Simulation summary

formula, symmetry, system, theory, result
ordered In0.5Ga0.5S0.75Te0.25, P3m1, -, MGGAC, calculated maximum bandgap in the neighbourhood of the Fermi energy 1.401 eV; calculated E_LUMO − E_HOMO 1.401 eV
VNb2TaC4, P4/mmm, -, r2SCAN, a 4.413 Å; c lattice constant 4.411 Å
Ga2Al2As3Sb, Cm, -, HSE06, calculated maximum bandgap in the neighbourhood of the Fermi energy 0.820 eV; calculated E_LUMO − E_HOMO 0.820 eV
In4Al2N3P3, Cm, "S_P center (next to 2 Al and 2 In), 1 in 9", r²SCAN+SOC, average DOS within approximately ±0.4 eV of the Fermi level 0.070 states/eV per atom